Simulation summary

compound & space group & case & method & mean density of states in a window of roughly ±0.2 eV centred on EF [states/eV per atom] \\
\hline
HfVCN & I4̄m2 & on the lattice of TiHfCN & HISS & 0.268 \\
Mo₂LuSi₂ & I4/mmm & - & DFT (r2SCAN) & 0.776 \\